Compound  Case  Method  Remark  Binding energy E_b of the iridium 4f7/2 level with respect to the Fermi energy after calibration to one experimental line [eV]  Ir 4f7/2 relative binding energy (substrate line set to zero) [eV]  Ir 4f7/2 CLS in the initial-state approximation, relative to the substrate peak [eV]  Final-state (screening) contribution to the Ir 4f7/2 binding energy shift from the substrate line [eV]
bare Ir(111) slab  surface Ir atom (bonded to 9 Ir, and to O of the adsorbate; level with the adsorbate-free surface's top heavy atom) beside intact adsorbed MoOCl4, areal coverage of 0.98 per square nanometer  r2SCAN ΔSCF on r2SCAN+rVV10 geometries  its lab check passed, but had no case like this; partly dissociated, with a bond stretched by over 18%; at best metastable, as a reacted form is lower  60.75  -0.06  -0.09  0.03